Computed values

With r2SCAN+rVV10, we obtain for the etch step (*Si)3Si(CH3) + H2O(g) → (*Si)2Si(CH3)(OH) + *SiH (H2O breaking the Si-Si back bond) on H-terminated Si(111) (one H per surface Si atom) (computational cell spanning 1.15 nm² in the surface plane) a ΔZPE‡ (relative to the adsorbed state) of -0.02 eV, a ΔE_ZPE of the transition state vs. separated reactants of 0.00 eV, a zero-point vibrational energy (ZPVE) correction to the pre-reaction adsorption energy of 0.02 eV and a ΔZPE_rxn (separated reactants → product) of 0.03 eV.
Calculations on the etch step (*O)SiF3 + HF(g) + MeOH(g) → *OH + CH3OH(g) + SiF4(g) (HF breaking the last Si-O back bond, with MeOH as the proton's relay; once the site has reacted with 2 HF) on α-cristobalite SiO₂(101) slab terminated by 4.9 single Si–OH groups per nm² of surface (computational cell spanning 1.63 nm² in the surface plane) with r2SCAN+rVV10 (remark: the saddle may be that of another motion) yield a ΔZPE‡ (relative to the adsorbed state) of 0.02 eV and a ΔE_ZPE of the transition state vs. separated reactants of 0.18 eV.